Computed values

| compound | symmetry | case | theory | result |
|---|---|---|---|---|
| Ca2Al3 | Fdd2 | - | HSE | density of states within about 0.2 eV of the Fermi level 0.385 states/eV per atom |
| HoPdBi | F-43m | (110) surface, 4.7 Å film | r²SCAN | density of states within about 0.2 eV of the Fermi level 1.243 states/eV per atom; spin polarisation near the Fermi level -65.28 %; largest spin moment on one atom 3.727 μB |